Computed values

TaN(10-10) (P-6m2) on a Cs2SnCl6(100) substrate by r²SCAN+rVV10 (remark: this method failed a lab check: work of separation) → work of separation 0.187 J/m²
TaBO4(110) on a SrSb2O6(11-20) substrate by r²SCAN+rVV10 → work of separation 1.75 J/m², shortest distance across 1.90 Å, interface dipole 1.05 eV